Computed values

Calculations on butanal adsorbed on Si(100)-(2×1), with one Cl on each dimer atom (coverage 0.85 per nm², reacted: its O on 1 Si, 1 of its C on 1 Si, inserted into a surface bond, and in the surface 1 Si-Si bond opened) with rev-vdW-DF2//r2SCAN+rVV10 (remark: not checked against measurements; other products may be lower) yield an adsorption energy of the reacted state relative to the gas-phase molecule (negative if exothermic) of -1.01 eV. Calculations on CF2 adsorbed on a clean amorphous InGaZnO4 surface (coverage 0.86 per nm², reacted: split into CF (on Ga and O) and F (on Ga and Zn), 1 C-F bond opened) with HSE06-D3//r2SCAN+rVV10 (remark: not checked against measurements; one small patch, and a learned potential made the glass; other products may be lower) yield an adsorption energy of the reacted state relative to the gas-phase molecule (negative if exothermic) of -3.75 eV. With r2SCAN+rVV10, we obtain for acetic acid adsorbed on amorphous HfO2 with 6.7 F per nm² (coverage 0.84 per nm², reacted: split into C2H3O2 (on Hf) and H (on O), 1 O-H bond opened) (remark: not checked against measurements; one small patch, and a learned potential made the glass; the surface is metastable, as it has a lower form; other products may be lower) an adsorption energy of the reacted state relative to the gas-phase molecule (negative if exothermic) of -1.80 eV. Calculations on NH on the (0001) face of low-quartz SiO2 bearing 9.7 geminal silanol groups per nm² (coverage 0.70 per nm², reacted: NOH2 (with OH from the surface, on Si)) with RPBE-D3//r2SCAN+rVV10 (remark: the same calculation in r2SCAN+rVV10 missed its lab check; other products may be lower) yield an adsorption energy of the reacted state relative to the gas-phase molecule (negative if exothermic) of -1.29 eV. Calculations on Si2H6 adsorbed on bare anatase TiO2(101) (coverage 0.86 per nm², reacted: split into SiH2 (on O) and SiH4 (unbound), 1 Si-H and 1 Si-Si bonds opened and 1 Si-H bond formed) with r2SCAN+rVV10 (remark: not checked against measurements; electrons probably enter the slab's conduction band, so it's sensitive to the cell and method; other products may be lower) yield an adsorption energy of the reacted state relative to the gas-phase molecule (negative if exothermic) of -1.70 eV. With r2SCAN+rVV10, we obtain for Zr(NMe2)4 adsorbed on hydroxylated rutile SnO2(110), with 4.7 terminal OH and 4.7 bridging OH per nm² (coverage 0.78 per nm², reacted: ZrC8H26N4 (with H2 from the surface, on O)) (remark: not checked against measurements; depends on the slab's thickness; other products may be lower) an adsorption energy of the reacted state relative to the gas-phase molecule (negative if exothermic) of -3.48 eV. With rev-vdW-DF2, we obtain for 3-hexyne adsorbed on Ru(0001), with a full layer of H in fcc hollows (coverage 0.99 per nm², reacted: C6H11 (with H from the surface, on H and Ru)) (remark: not checked against measurements; other products may be lower) an adsorption energy of the reacted state relative to the gas-phase molecule (negative if exothermic) of -1.38 eV. Calculations on SiH3(NMe2) adsorbed on bare AlN(10-10) (coverage 1.08 per nm², reacted: split into SiC2H8N (on Al and N) and H (on Al), 1 Si-H bond opened) with HSE06-D3//r2SCAN+rVV10 (remark: not checked against measurements; other products may be lower) yield an adsorption energy of the reacted state relative to the gas-phase molecule (negative if exothermic) of -4.24 eV.